DFT results

With B3LYP-D4/C-PCM, we obtain for the splitting of Si(OH)F2-OSiH3 (model cluster for SiO2) at its Si–O bond by aqueous HF with two etchant molecules taking part (3 further explicit waters, etchant at 1 mol/L, its parts already together, associative path) (remark: this method missed its lab check) a ΔG at 25 °C from the lower to the upper of the two points defining the ωB97M-V barrier of 42.5 kJ mol⁻¹.

Calculations on the reaction O-H* + Si3H8 → O-SiH(SiH3)2* + H2 on amorphous SiO2 surface bearing 4.1 OH groups per nm² (1.45 nm² cell, gas at 10 Pa) with transition-state theory on r2SCAN+rVV10 (remark: this method missed its lab check on sticking probabilities; one patch of a glass that a learned potential made; the slab has a lower form) yield an Arrhenius activation energy Ea with the adsorbed state as initial state, T = 250 °C of 1.46 eV, a base-10 logarithm of the Arrhenius A factor for reaction from the adsorbed precursor state in s⁻¹ at 250 °C of 11.8, a decadic logarithm of the rate coefficient in s⁻¹ for reaction out of the adsorbed state at 250 °C of -2.3, a log10(k_rev/s⁻¹) at 250 °C of -9.5 and a log10 of the reaction probability per impingement at T = 250 °C of -14.3.

With ωB97M-V//ωB97X-D3(BJ), we obtain for the F-loss channel forming RhF4⁻ in DEA to gaseous RhF5 (remark: not checked against measurements) a thermodynamic threshold energy at 0 K of -3.73 eV.

Calculations on the recoil ejection of O from the surface of bare α-Al2O3(1-102) (kick along the outward normal to the O atom, which has 3 O-Al bonds to the surface and is outermost, 1.22 nm² cell at 0 K, one trajectory after a recoil of 11.69 eV) with r2SCAN molecular dynamics yield a surface-normal KE of O (t = 58.03 fs) of 0.94 eV and a surface-normal KE of O (t = 73.91 fs) of 0.75 eV.

With rev-vdW-DF2, we obtain for CH3NH adsorbed on Si-terminated MnP-type RhSi(011) (axes b < a < c) (remark: this method missed its lab check) a formation energy relative to CH4(g), NH3(g) and H2(g) of -0.03 eV.

With HSE06 + Boltzmann transport with a constant mean free path, we obtain for Li2Ga (space group Cmcm) (r2SCAN structure, axes c < a < b) (remark: not checked against measurements) a transverse orbital magnetoresistance Δρ/ρ at Bλ = 100 T nm (averaged over three axes) of 1.1 %, a transverse orbital magnetoresistance Δρ/ρ at Bλ = 1000 T nm (averaged over three axes) of 22 %, a longitudinal orbital magnetoresistance Δρ/ρ at Bℓ = 100 T nm, averaged over three axes of 0.17 % and a longitudinal orbital magnetoresistance Δρ/ρ at Bℓ = 1000 T nm, averaged over three axes of 6.3 %.

Calculations on Ru(cyclo[C(CH2CH3)CCHCHCH]) adsorbed on Ru(10-15) with optB88-vdW//rev-vdW-DF2 (remark: the same calculation in rev-vdW-DF2 missed its lab check) yield a formation energy referenced to solid Ru and gas-phase CH4 and H2 of 5.19 eV.

Calculations on c-[CCH(O)CH2CH2CCHCH2CH]* + O* → c-[CCH(O)CH2CH2CCHCHCH]* + OH* on Rh(111) with optB88-vdW//rev-vdW-DF2 (remark: not checked against measurements) yield a reaction energy for separately adsorbed reactants and products of -0.31 eV.

Calculations on a free-standing (0001) film of 6 cation layers cut from layered hexagonal (P63/mmc) ZnO (indexed on a 3.4 × 3.4 × 4.4 Å cell, bare) with r2SCAN+rVV10 (remark: not checked against measurements; the k-mesh can miss a band edge) yield an ionization energy averaged over both surfaces of 5.76 eV, a depth of the conduction band minimum below the vacuum level, averaged over both faces of 4.14 eV and a calculated bandgap energy (counting any surface states) of 1.6 eV.

Calculations on the conversion of the adsorbed amidinate complex Al(Me-amd)I2 to surface-bound Al(Me-amd)I and I species on Al3Sc(111) terminated by a mixed aluminum–scandium layer (Me-amd: N,N'-dimethylacetamidinate) with harmonic transition-state theory on r2SCAN+rVV10//rev-vdW-DF2 (remark: the same calculation in rev-vdW-DF2 missed its lab check on barriers; an adsorbate has partly split) yield a decadic logarithm of the forward rate coefficient in s⁻¹ at 200 °C of 11.0, a decadic logarithm of the forward rate coefficient in s⁻¹ at 300 °C of 11.3 and a decadic logarithm of the forward rate coefficient in s⁻¹ at 400 °C of 11.4.

With transition-state theory with Eckart tunneling on ωB97M-V//ωB97X-D3(BJ), we obtain for the ligand redistribution ScBr3(g) + SiH2Cl2(g) → ScBr2Cl(g) + SiH2BrCl(g) (remark: not checked against measurements) a log₁₀ of the second-order rate constant (cm³ molecule⁻¹ s⁻¹) in the infinite-pressure limit at 100 °C of -16.8, a log₁₀ of the second-order rate constant (cm³ molecule⁻¹ s⁻¹) in the infinite-pressure limit at 200 °C of -16.4, a log₁₀ of the second-order rate constant (cm³ molecule⁻¹ s⁻¹) in the infinite-pressure limit at 300 °C of -16.0 and a log₁₀ of the second-order rate constant (cm³ molecule⁻¹ s⁻¹) in the infinite-pressure limit at 400 °C of -15.8.

With rev-vdW-DF2, we obtain for (CH3)2NNH2(ads) → N(CH3)2(ads) + NH2(ads) on Mo(110) a nitrogen–nitrogen distance in the transition structure (bond being broken) of 1.84 Å, an imaginary frequency of the transition state (magnitude, rigid slab) of 510 cm^-1, a transition-state net Bader charge of the adsorbate of -0.24 e and a zero-point energy correction to the forward activation energy of -0.11 eV.

With r2SCAN, we obtain for an In atom (bonded to 6 O; 3.78 Å from the defect) at interstitial H (charge +1; as a hydroxyl; nearest metals Zn at 2.5 Å, In at 2.6 Å, Ga at 2.6 Å, In at 2.7 Å and In at 3.0 Å) in amorphous mixed oxide of indium, gallium and zinc in the atomic proportions 4:1:1 (remark: such values missed their lab check, which had only other elements; a learned potential made the glass) a C_Q (e²qQ/h) of ¹¹⁵In of -259 MHz and an asymmetry parameter η of the electric field gradient tensor of 0.33.

With LAK + Boltzmann transport with a constant mean free path, we obtain for Ge2 Li1 Sr1 (space group Pnma) (r2SCAN structure, axes b < a < c) (remark: the same calculation in r2SCAN missed its lab check; so anisotropic that a polycrystal's value can lie far from the mean) a 295 K Hall concentration (unsigned, from the mean Hall coefficient) of 1.87 ×10²² cm⁻³ and a Hall mobility per nm of mean free path at 295 K of 1.04 cm² V⁻¹ s⁻¹.

Calculations on the gas-phase dissociation As(SiH3)⁺ (rearranged) → As⁺ + SiH3 with ωB97M-V//ωB97X-D3(BJ) (remark: not checked against measurements; an atom's spin-orbit lowering may be too small) yield a dissociation energy D_0 of 3.87 eV.

With LAK on r2SCAN geometries, we obtain for an O atom (bonded to 4 In; 3.39 Å from the defect) at an O vacancy (charge 0; the missing O was bonded to 3 In and 1 Zn; nearest metals In at 1.7 Å, In at 2.1 Å, Zn at 2.4 Å, In at 2.7 Å and Zn at 3.1 Å) in amorphous mixed oxide of indium, gallium and zinc in the atomic proportions 4:2:3 (remark: such values missed their lab check; a learned potential made the glass; it may ionize in a larger cell) a ¹⁷O quadrupole coupling constant (C_Q) of 2.57 MHz.